DFT results

With PET-OMAD-S+D3(BJ) (machine-learned potential), we obtain for MgS₂Se₃Zn₄ (R3m) a heat of formation of -0.8 eV per atom.